First-principles data

| Compound | Space group | System | Theory | Remark | Result |
|---|---|---|---|---|---|
| MgVGaO4 (magnesium vanadium gallium oxide) | Imma, No. 74 | - | HSE | - | maximum site-projected spin moment 1.858 Bohr magnetons |
| ordered NbVRuAl0.75Ga0.25 | P-43m, No. 215 | on the lattice of Nb4Mn4Ru4Al3Ga | optB88-vdW | - | DOS near EF (about ±0.4 eV) 0.576 states/eV per atom; spin polarization P close to the Fermi level 3.50 %; maximum site-projected spin moment 2.028 Bohr magnetons |
| cubic SrSnO3 | Pm-3m | +1.5% biaxial strain in the (111) plane | r²SCAN | - | electron band mass 0.21 m_0 |
| Cd7MgSeTe7 | R3m | - | r²SCAN | - | mass density 5.406 g/cm³; mean NN distance 2.796 angstrom; a-axis lattice constant 4.594 angstrom; lattice constant c 89.91 angstrom; ⟨d⟩ from the Mg site to its 4 NNs 2.797 angstrom |
| TbCuC2 (terbium copper carbide) | Amm2, No. 38 | - | SevenNet-0 (machine-learned potential) | - | V/N 12.8 Å3/atom |
| cesium tribromide (CsBr3) | R-3m, No. 166 | - | HSE | - | a-axis lattice constant 5.999 angstrom; lattice constant c 23.10 angstrom; mass density 2.578 g/cm³; mean NN distance 2.829 angstrom |
| TlIrS2 (thallium iridium sulfide) | P6_3/mmc, No. 194 | on the lattice of CsIrS2 | r²SCAN | - | mean NN distance 2.665 angstrom; ⟨d⟩ from the Tl site to its 6 NNs 3.338 angstrom |
| MnLiC2O6 | R-3, No. 148 | - | r²SCAN | - | V/N 9.2 Å3/atom |
| Zn3STe2 | C222, No. 21 | -2.25% biaxial strain in the (001) plane, other dimensions held | mTASK | - | calculated direct gap Eg,dir 1.772 eV |
| In3BP2Sb2 | Pm, No. 6 | - | MS1 | doubtful: it includes the strain energy of another functional's geometry | enthalpy of formation 0.08 eV/atom |
| Ge2Al2S5 | P-3m1, No. 164 | - | rev-vdW-DF2 | - | V/N 19.0 Å3/atom |
| ordered Sn0.5Ge0.5 | Amm2, No. 38 | -1.5% uniaxial strain along [100] | DFT-LDA | - | V/N 22.0 Å3/atom |
| Fe6Al5Ge (iron aluminum germanide) | Cmmm, No. 65 | - | GGA-PBEsol | - | V/N 11.5 Å3/atom |
| Ca3STe2 | P-3m1, No. 164 | - | r²SCAN | - | calculated band-gap energy 1.81 eV |
| ordered Mg0.5Zn0.5S0.5Te0.25Se0.25 | Pm, No. 6 | - | HSE | - | ⟨d⟩ from the Zn site to its 4 NNs 2.483 angstrom |
| Pt2CoNiAl4 intermetallic | P4mm, No. 99 | - | r²SCAN | - | mass density 9.872 g/cm³; mean NN distance 2.542 angstrom; a-axis lattice constant 2.845 angstrom; lattice constant c 12.80 angstrom; ⟨d⟩ from the Pt site to its 14 NNs 2.821 angstrom |